DFT results

compound & space group & case & functional & remark & E_surf [J/m2] \\
\hline
(110) Cu2Ni surface & Fm-3m, #225 & film thickness 9.4 Å & r²SCAN+rVV10 & - & 1.73 \\
In5P3As2 & I-4m2 & (100) surface, 6.4 Å film & TPSS & doubtful: it includes the strain energy of another functional's geometry & 0.56 \\
LuPd3 & Pm-3m & (111) surface, 4.6 Å film & DFT-PBE & doubtful: it includes the strain energy of another functional's geometry & 1.36 \\
(010) PbSiGe2 surface & Pmn2_1, #31 & film thickness 8.5 Å & DFT-PBEsol & - & 0.63 \\
Na2S & Pnma & (001) surface, 8.3 Å film & DFT-PBEsol & - & 0.40 \\
(111) L12 NiFe3 surface & Pm-3m, #221 & film thickness 8.0 Å & DFT (LDA) & doubtful: it includes the strain energy of another functional's geometry & 3.01 \\
(100) MoW2Si6 surface & C2/m, #12 & film thickness 17.8 Å & SevenNet-0 (machine-learned potential) & - & 1.73 \\
(11-20) CaSr2F6 surface & P-3m1, #164 & film thickness 3.9 Å & PET-MAD-S 1.6+D3(BJ) (machine-learned potential) & - & 0.69 \\
(001) FeSi-type RuSi surface & - & film thickness 16.6 Å & DFT-PBE & - & 2.10 \\
(010) M'-TaYO4 surface & - & film thickness 10.8 Å & DFT-PBE & doubtful: it includes the strain energy of another functional's geometry & 0.59 \\
(11-20) YLaO3 surface & P-3m1, #164 & film thickness 7.5 Å & DFT (r2SCAN) & - & 1.17 \\
(100) tetragonal Ni2BaAs2 surface & I4/mmm, #139 & film thickness 8.3 Å & DFT-PBEsol & doubtful: it includes the strain energy of another functional's geometry & 0.80 \\
AlH3 & R-3c & (11-20) surface, 4.5 Å film & revPBE+D3(BJ) & doubtful: it includes the strain energy of another functional's geometry & 0.81 \\
(010) Pt5PdGe3 surface & Amm2, #38 & film thickness 17.3 Å & DFT-PBE & doubtful: it includes the strain energy of another functional's geometry & 1.26 \\
(110) zincblende InSb surface & - & film thickness 11.5 Å & DFT-PBEsol & - & 0.45 \\
(111) cubic Li2S surface & - & film thickness 13.2 Å & MACE-MPA-0+D3(BJ) (machine-learned potential) & - & 0.64 \\